Simulation summary

According to PBEsol ΔSCF on r2SCAN+rVV10 geometries, an N atom (in H3N2; bonded to H and N, and to 2 Al of the surface) of the adsorbed product of the step N2H4 → NHNH2* + H* (N2H4 dissociates at a bond to H) on clean Al(111) (at a coverage of 0.91/nm²) (remark: not checked against measurements; the product may have lower forms) has a core-level N 1s binding-energy shift (relative to N bonded to 2 H and N in gaseous N2H4, after adding the adsorbate-free surface's work function) of -1.91 eV. At the HSE06 ΔSCF on r2SCAN+rVV10 geometries level, an N atom (in C6H16NSi; bonded to 2 C and Si) of reacted SiH3(NiPr2) (split into C6H16FNSi (with F from the slab, with no bond to the surface) and H (on Si)) on Si(100)-(2×1) with two F atoms per dimer, one at each end (at a coverage of 0.85/nm²) (remark: not checked against measurements; other products may be lower) shows a core-level N 1s binding-energy shift (relative to N bonded to 2 C and Si in gaseous SiH3(NiPr2)) of 0.16 eV. According to r2SCAN ΔSCF, the N–Ti complex (N<sub>O</sub>–Ti<sub>Hf</sub>) in monoclinic HfO<sub>2</sub> (P2<sub>1</sub>/c) (charge -1, on the O site with 4 Hf at 2.14 to 2.25 Å, atom: N with 1 Ti at 1.94 Å and 3 Hf at 2.16 to 2.25 Å, part of the defect) (remark: such values missed their lab check) has a core-level N 1s binding-energy shift (relative to N on O's site at charge -1) of 0.21 eV, an initial-state part of the N 1s shift (relative to N on O's site at charge -1) of 0.43 eV and a final-state (screening) part of the N 1s shift (relative to N on O's site at charge -1) of -0.22 eV. According to PBEsol ΔSCF on HSE06 geometries, an N atom (bonded to 1 H at 1.03 Å, 2 Si at 1.90 to 1.91 Å and 1 Ga at 2.12 Å; 4.0 Å from the defect's centre; 1.4 Å into the amorphous Si3N4 from the interface at the metal face (0001) of Al0.25Ga0.75N) at a Ga dangling bond (backed by three N) (charge +1; 1.1 Å into the Al0.25Ga0.75N from the interface at the metal face (0001) of Al0.25Ga0.75N) in a stack of Si<sub>3</sub>N<sub>4</sub> on the polar planes of Al<sub>0.25</sub>Ga<sub>0.75</sub>N (remark: atoms' shifts narrowly missed their lab check; one small model of the interface; includes this model's interface dipole) has a core-level N 1s binding-energy shift (relative to the mean line inside the Al0.25Ga0.75N without the defect) of 1.93 eV, an initial-state part of the N 1s shift (relative to the mean line inside the Al0.25Ga0.75N without the defect) of 1.54 eV and a final-state (screening) part of the N 1s shift (relative to the mean line inside the Al0.25Ga0.75N without the defect) of 0.39 eV. According to PBEsol ΔSCF on r2SCAN geometries, the Al–F complex (Al<sub>Si</sub>–F<sub>O</sub>) in sinoite (Si<sub>2</sub>N<sub>2</sub>O) (charge 0, atom: N with 2 Si at 1.69 Å and 1 Al at 1.79 Å, 1.8 Å from the defect) (remark: such values missed their lab check) has a core-level N 1s binding-energy shift (relative to the perfect crystal) of -0.70 eV. At the r2SCAN ΔSCF on r2SCAN+rVV10 geometries level, an N atom (in C6H18N3Ti; bonded to 2 C and Ti) of the adsorbed product of the step O-H* + Ti(NMe2)4 → O-Ti(NMe2)3* + HNMe2 on hydroxylated bixbyite In<sub>2</sub>O<sub>3</sub>(111) substrate with 3.4 × 10¹⁴ bridging OH groups/cm² (at a coverage of 0.56/nm²) (remark: not checked against measurements; the product may have lower forms) shows a core-level N 1s binding-energy shift (relative to N bonded to 2 C and Ti in gaseous Ti(NMe2)4) of -0.28 eV, an initial-state part of the N 1s shift (relative to N bonded to 2 C and Ti in gaseous Ti(NMe2)4) of 0.52 eV and a final-state (screening) part of the N 1s shift (relative to N bonded to 2 C and Ti in gaseous Ti(NMe2)4) of -0.80 eV. At the r2SCAN ΔSCF on r2SCAN+rVV10 geometries level, an N atom (bonded to C and W) of intact adsorbed W(NtBu)2(NMe2)2 on amorphous Al<sub>2</sub>O<sub>3</sub> with 7.2 OH groups/nm² (at a coverage of 0.45/nm²) (remark: not checked against measurements; one small patch, and a learned potential made the glass; the surface is metastable, as it has a lower form; at best metastable, as a reacted form is lower) shows a core-level N 1s binding-energy shift (relative to N bonded to C and W in gaseous W(NtBu)2(NMe2)2) of 0.69 eV, an initial-state part of the N 1s shift (relative to N bonded to C and W in gaseous W(NtBu)2(NMe2)2) of 1.28 eV and a final-state (screening) part of the N 1s shift (relative to N bonded to C and W in gaseous W(NtBu)2(NMe2)2) of -0.59 eV. At the r2SCAN ΔSCF on r2SCAN+rVV10 geometries level, an N atom (in C2H6N; bonded to 2 C, and to Si of the surface) of reacted ZrCp(NMe2)3 (split into C9H17FN2Zr (with F from the slab, with no bond to the surface) and C2H6N (on Si)) on fluorine-terminated (101) surface of α-cristobalite SiO<sub>2</sub> with 4.9 F atoms/nm² (at a coverage of 0.61/nm²) (remark: not checked against measurements; other products may be lower) shows a core-level N 1s binding-energy shift (relative to N bonded to 2 C and Zr in gaseous ZrCp(NMe2)3, a mean over 3 such atoms) of 1.75 eV, an initial-state part of the N 1s shift (relative to N bonded to 2 C and Zr in gaseous ZrCp(NMe2)3, a mean over 3 such atoms) of 1.72 eV and a final-state (screening) part of the N 1s shift (relative to N bonded to 2 C and Zr in gaseous ZrCp(NMe2)3, a mean over 3 such atoms) of 0.03 eV. According to r2SCAN ΔSCF, Ge on Al's site next to Li on Al's site in wurtzite AlN (P63mc) (charge -1, atom: N with 1 Ge at 1.82 Å, 2 Al at 1.85 Å and 1 Li at 2.06 Å, 1.8 Å from the defect) (remark: such values missed their lab check) has a core-level N 1s binding-energy shift (relative to the perfect crystal) of -0.70 eV, an initial-state part of the N 1s shift (relative to the perfect crystal) of -0.56 eV and a final-state (screening) part of the N 1s shift (relative to the perfect crystal) of -0.14 eV. According to r2SCAN ΔSCF on HSE06 geometries, an N atom (bonded to 1 Al at 1.89 Å and 3 Ga at 1.93 to 1.98 Å; 3.2 Å from the defect's centre; 1.0 Å into the Al0.25Ga0.75N from the interface at the Ga face (0001) of GaN) at an N vacancy (charge -1; 1.0 Å into the Al0.25Ga0.75N from the interface at the Ga face (0001) of GaN) in a stack of pseudomorphic Al<sub>0.25</sub>Ga<sub>0.75</sub>N layer on a GaN(0001) substrate (remark: atoms' shifts narrowly missed their lab check; one small model of the interface; the alloy is an ordered stand-in; includes this model's interface dipole) has a core-level N 1s binding-energy shift (relative to the mean line inside the GaN without the defect) of -0.63 eV. According to r2SCAN ΔSCF on r2SCAN+rVV10 geometries, an N atom (bonded to 2 C and Hf; one of 2 alike) of intact adsorbed HfCp(NMe2)3 on clean W(110) (at a coverage of 0.88/nm²) (remark: not checked against measurements; partly dissociated, with a bond stretched by over 18%) has a core-level N 1s binding-energy shift (relative to N bonded to 2 C and Hf in gaseous HfCp(NMe2)3, a mean over 3 such atoms, after adding the adsorbate-free surface's work function) of -0.21 eV, an initial-state part of the N 1s shift (relative to N bonded to 2 C and Hf in gaseous HfCp(NMe2)3, a mean over 3 such atoms, after adding the adsorbate-free surface's work function) of 1.60 eV and a final-state (screening) part of the N 1s shift (relative to N bonded to 2 C and Hf in gaseous HfCp(NMe2)3, a mean over 3 such atoms, after adding the adsorbate-free surface's work function) of -1.81 eV. According to r2SCAN ΔSCF on r2SCAN+rVV10 geometries, an N atom (bonded to 2 C and Hf) of intact adsorbed HfCp(NMe2)3 on clean amorphous InGaZnO<sub>4</sub> surface (at a coverage of 0.86/nm²) (remark: not checked against measurements; one small patch, and a learned potential made the glass) has a core-level N 1s binding-energy shift (relative to N bonded to 2 C and Hf in gaseous HfCp(NMe2)3, a mean over 3 such atoms) of 0.39 eV, an initial-state part of the N 1s shift (relative to N bonded to 2 C and Hf in gaseous HfCp(NMe2)3, a mean over 3 such atoms) of 1.43 eV and a final-state (screening) part of the N 1s shift (relative to N bonded to 2 C and Hf in gaseous HfCp(NMe2)3, a mean over 3 such atoms) of -1.04 eV. According to r2SCAN ΔSCF on r2SCAN+rVV10 geometries, an N atom (in a molecule with no bond to the surface; bonded to 2 C and Si) of intact adsorbed SiMe3(NMe2) on (0001) surface of ruthenium with every fcc hollow occupied by one hydrogen atom (at a coverage of 0.99/nm²) (remark: not checked against measurements; the hole is probably overscreened in this small cell) has a core-level N 1s binding-energy shift (relative to N bonded to 2 C and Si in gaseous SiMe3(NMe2), after adding the adsorbate-free surface's work function) of -0.89 eV and a final-state (screening) part of the N 1s shift (relative to N bonded to 2 C and Si in gaseous SiMe3(NMe2), after adding the adsorbate-free surface's work function) of -1.75 eV. According to HSE06 ΔSCF on r2SCAN geometries, Mg on B's site next to a vacancy of N in h-BN (P63/mmc) (at the measured lattice, charge 0, atom: N with 2 B at 1.37 to 1.40 Å and 1 Mg at 1.90 Å, 1.9 Å from the defect) (remark: such values missed their lab check) has a core-level N 1s binding-energy shift (relative to the perfect crystal) of -2.42 eV.